Calculated properties

Task: estimate the DFT (LDA) result for Ga2PAs (Pm) (-1.2% biaxial strain in the (010) plane).
Answer: hole mass (harmonic mean over directions) 0.160 m_e, energy relative to the unstrained cell 3.553 meV/atom and mean in-plane stress, positive in tension -2.193 GPa

Task: estimate the rev-vdW-DF2 result for PbSnSSe (Pm) (ε_biax = -2% in the (001) plane).
Answer: hole mass (harmonic mean over directions) 0.344 m_e, energy relative to the unstrained cell 6.228 meV/atom and mean in-plane stress, positive in tension -1.858 GPa